First-principles data

With optB88-vdW, we obtain for W2Cu5Pt7Ni2 (space group I-42m) an electronic density of states near the Fermi level (within about 0.4 eV) of 0.739 states/eV per atom.